## intermediate local minimum on the potential energy surface of the gas-phase protolysis Mo(CH2CHCH2)4 + HI → Mo(CH2CHCH2)3I + CH3CHCH2, 2S + 1 = 1, sole reacting bonds: old Mo-C, new H-C
ωB97X-D3(BJ) results
Mo-C distance (bond that the reaction breaks): 2.32 Å
Mo-C Mayer bond order (bond that the reaction breaks): 1.29
H-I distance (bond that the reaction breaks): 2.84 Å
H-I Mayer bond order (bond that the reaction breaks): 0.13
Mo-I distance (bond that the reaction forms): 4.66 Å
Mo-I Mayer bond order (bond that the reaction forms): 0.04